Ni$_{2}$TiSi$_{2}$ (I4/mmm) by TPSS -> E$_{form}$ -0.66 eV per atom
SnAu (Pnma) by r2SCAN+rVV10 -> E$_{form}$ -0.12 eV per atom [measured: SnAu (hexagonal, P63/mmc): formation enthalpy -30.5 kJ/mol (298 K)]